First-principles data

compound & space group & method & result \\
\hline
Mg3Pd2Al9 & Immm & r2SCAN meta-GGA & shortest Pd–Al distance 2.59 Å; nearest-neighbour Al–Al distance 2.61 Å; shortest Mg–Pd distance 2.90 Å; shortest Mg–Al distance 2.93 Å \\
Ba2Au6ZnSi & Fm-3m & r2SCAN meta-GGA & real dielectric function ε_1(633 nm) -1.8; imaginary part of the dielectric function at 633 nm 5.4 \\